{"compound": "AgGa5S8", "space_group": "No. 111", "method": "perturbation theory (r2SCAN)", "ε∞ (AMSET input)": 5.6}
{"compound": "VNiAs", "space_group": "No. 62", "method": "DFT (r2SCAN)", "fraction of incident solar radiation absorbed by a flat surface [%]": 47, "luminous transmittance in daylight (200 nm film) [%]": 0.00, "plasmonic FOM (−Re ε/Im ε) at 555 nm": 0.00, "reflectance (555 nm) [%]": 50}
{"compound": "GeSi7C8", "space_group": "C2", "method": "TASK", "theoretical energy band gap [eV]": 2.06}
{"compound": "ZrTc2Zn", "space_group": "No. 225", "method": "r2SCAN+rVV10", "ΔHf [eV/atom]": 0.06}
{"compound": "Be10O7N2", "space_group": "No. 160", "method": "DFT (r2SCAN)", "bulk modulus B [GPa]": 223}
{"compound": "CuBeF4", "space_group": "No. 15", "method": "r2SCAN+U", "cell volume per atom [Å³ per atom]": 11.1}
{"compound": "LaSm(BO3)2", "space_group": "No. 148", "method": "hybrid DFT (HSE06)", "cell volume per atom [Å³ per atom]": 13.3}
{"compound": "CsNaFe2Si2O8", "space_group": "No. 4", "method": "r2SCAN+U+rVV10", "bulk modulus B [GPa]": 34}
{"compound": "Ga3AsS3", "space_group": "No. 8", "method": "Boltzmann equation in r2SCAN+rVV10", "proportion of κL due to wave-like phonon tunnelling at 300 K (Boltzmann equation, r2SCAN) [%]": 0.42, "κL,max/κL,min at 300 K (r2SCAN, BTE)": 2.43, "κ_lat along the lowest-conductivity axis (T = 300 K, BTE, r²SCAN) [W m⁻¹ K⁻¹]": 7.27, "average frequency-normalised phonon linewidth at 300 K (Boltzmann transport, r2SCAN) [%]": 0.80, "r²SCAN+rVV10 κl,avg at T = 300 K [W m⁻¹ K⁻¹]": 12.3}
{"compound": "V5MoSi2", "space_group": "P-4m2", "method": "DFT (r2SCAN)", "bulk modulus B [GPa]": 218}
{"compound": "CuTi3S6(2-1-13) surface", "space_group": "No. 148", "method": "DFT (r2SCAN)", "surface energy per unit area [J/m2]": 0.44}
{"compound": "AgCu3O2", "space_group": "R-3m", "method": "r2SCAN+U", "cell volume per atom [Å³ per atom]": 14.1}
{"compound": "NaCa3Zr4N8", "space_group": "No. 166", "method": "DFT (PBEsol)", "ΔHf [eV/atom]": -1.46}
{"compound": "SrSm2Se4(100) surface", "space_group": "No. 122", "method": "DFT (r2SCAN)", "remark": "may be polar", "surface energy per unit area [J/m2]": 0.83}
{"compound": "rhombohedral samarium oxyfluoride", "method": "DFT (r2SCAN)", "elastic shear modulus [GPa]": 66, "Young's modulus [GPa]": 172}
{"compound": "NaTaS2", "space_group": "P-6m2", "system": "(0001) surface", "method": "DFT (r2SCAN)", "valence band maximum below the vacuum level [eV]": 2.02}